Relaxed structures from a DFT study of Si on Hf's site next to a vacancy of O in HfO2 (Pca21); on the O site with 3 Hf at a mean 2.10 Å

They can include metastable forms, forms that only their symmetry keeps from distorting, and reference structures, such as a clean host or a free molecule. Many lattices were held, and may come from another functional. Learned potentials proposed many of the starting structures, and made any amorphous part.

A supercell with the defect (47 Hf, 95 O and 1 Si atoms, charge -1, net moment 1 μB), relaxed in HSE06:
143
Lattice="-5.2461 -10.0602 5.0588 -5.2461 5.0301 -10.1176 5.2461 -5.0301 -10.1176" pbc="T T T"
Hf -0.171 -1.102 -17.764
O -1.398 -4.82 -16.437
O -1.394 0.215 -16.415
O -0.7 -2.152 -15.891
Hf 0.184 -3.826 -15.179
Hf -2.429 -1.165 -15.171
Hf -2.408 -6.154 -15.15
O -3.831 -5.189 -13.904
O -1.21 -4.826 -13.909
O -3.826 -0.181 -13.905
O -1.203 0.189 -13.9
O -4.553 -7.843 -13.454
O -1.926 -7.203 -13.376
O -4.547 -2.847 -13.37
O 0.711 -2.842 -13.372
O -1.92 -2.161 -13.357
Hf -2.805 -8.929 -12.671
Hf -5.446 -6.156 -12.645
Hf -0.18 -6.199 -12.64
Hf 2.459 -3.878 -12.648
Hf -2.803 -3.832 -12.625
Hf -0.167 -1.165 -12.64
Hf -2.807 1.19 -12.623
O 3.683 -5.02 -11.515
O -4.042 -10.233 -11.351
O -1.424 -9.868 -11.385
O -4.057 -5.195 -11.38
O 1.136 -5.166 -11.385
O -1.451 -4.85 -11.381
O -4.036 -0.199 -11.376
O -1.407 0.185 -11.383
O -3.358 -7.869 -10.886
O -5.943 -7.186 -10.842
O -0.723 -7.193 -10.834
O -3.338 -2.853 -10.825
O 2.002 -2.858 -10.816
O -5.955 -2.173 -10.826
O -0.698 -2.175 -10.847
O -3.293 2.107 -10.769
Hf -2.453 -11.229 -10.099
Hf -5.077 -8.874 -10.104
Hf 0.186 -8.857 -10.137
Hf -2.476 -6.211 -10.122
Hf 2.816 -6.16 -10.096
Hf -5.089 -3.856 -10.095
Hf 0.151 -3.859 -10.105
Hf -2.453 -1.163 -10.114
Hf -5.067 1.177 -10.086
O -1.202 -9.849 -8.863
O -3.85 -5.22 -8.852
O 1.338 -5.246 -8.859
O -1.238 -4.838 -8.857
O -1.212 0.175 -8.863
O -3.817 -10.234 -8.834
O 3.893 -4.87 -8.797
O -6.479 -4.847 -8.842
O -3.838 -0.213 -8.842
O -6.462 0.162 -8.847
O -4.52 -7.884 -8.291
O 0.704 -7.903 -8.3
O -7.151 -7.208 -8.318
O -1.923 -7.209 -8.314
O 3.354 -7.246 -8.314
O -4.546 -2.871 -8.291
O 0.722 -2.851 -8.332
O -7.176 -2.182 -8.279
O -1.915 -2.183 -8.32
O -4.549 2.154 -8.276
O -1.881 -12.212 -8.242
Hf -0.124 -11.177 -7.667
Hf -2.791 -8.895 -7.554
Hf 2.465 -8.87 -7.582
Hf -5.427 -6.197 -7.574
Hf -0.183 -6.205 -7.593
Hf -8.088 -3.914 -7.561
Hf -2.797 -3.862 -7.581
Hf 2.458 -3.899 -7.608
Hf -5.427 -1.184 -7.573
Hf -0.179 -1.182 -7.59
Hf -2.807 1.18 -7.588
O -9.092 -5.394 -6.438
O 1.217 -10.254 -6.33
O -4.045 -10.237 -6.313
O -1.393 -10.02 -6.318
O -4.011 -5.233 -6.319
O 1.221 -5.227 -6.324
O -1.401 -4.855 -6.323
O -6.607 -4.781 -6.305
O -4.037 -0.183 -6.317
O -1.403 0.19 -6.34
O -3.311 -7.91 -5.757
O 1.922 -7.894 -5.767
O -5.952 -7.187 -5.788
O -0.723 -7.249 -5.801
O -3.341 -2.854 -5.789
O 1.919 -2.866 -5.761
O -5.977 -2.161 -5.757
O -0.708 -2.181 -5.809
O -3.303 2.166 -5.752
O -8.691 -2.799 -5.713
Hf -5.095 -8.87 -5.058
Hf -7.741 -6.168 -5.057
Hf -5.066 -3.859 -5.052
Si 0.227 -13.091 -4.995
Hf -2.482 -11.239 -4.976
Hf 0.186 -8.896 -5.049
Hf -2.444 -6.2 -5.046
Hf 0.189 -3.838 -5.035
Hf -2.439 -1.172 -5.05
O -3.844 -10.238 -3.802
O -1.24 -9.812 -3.776
O -3.83 -5.207 -3.795
O -1.199 -4.859 -3.801
O -6.452 -4.846 -3.79
O -3.84 -0.2 -3.794
O -1.212 0.2 -3.828
O -9.03 -5.3 -3.708
O -1.898 -2.211 -3.307
O -1.947 -12.188 -3.182
O -4.538 -7.884 -3.249
O -7.13 -7.228 -3.218
O -1.923 -7.181 -3.233
O -4.548 -2.857 -3.238
O 0.71 -2.852 -3.227
Hf -2.806 -8.866 -2.521
Hf -5.428 -6.204 -2.517
Hf -0.171 -6.192 -2.519
Hf -2.788 -3.84 -2.52
Hf -0.169 -1.13 -2.454
O -4.035 -10.248 -1.292
O -1.418 -9.858 -1.256
O -4.036 -5.211 -1.262
O -1.414 -4.848 -1.262
O -3.334 -7.883 -0.721
O -5.941 -7.173 -0.677
O -3.339 -2.839 -0.732
O -0.691 -2.196 -0.699
Hf -2.455 -11.242 -0.004
Hf -5.079 -8.897 -0.007
Hf -2.44 -6.216 0.013
O -3.844 -10.213 1.205
O -3.842 -5.218 1.256
O -4.545 -7.886 1.831
